{"compound": "yttrium scandium aluminum nitride Y2ScAlN4", "space_group": "I-4", "system": "substitutional oxygen on the nitrogen site, doped with 6.25% oxygen", "method": "DFT (r2SCAN)", "lattice parameter along the a axis [angstrom]": 4.980, "unit cell dimension c [angstrom]": 9.688, "average bond length at the dopant site (4 nearest neighbors) [angstrom]": 2.173, "change in average atomic volume [%]": -0.038}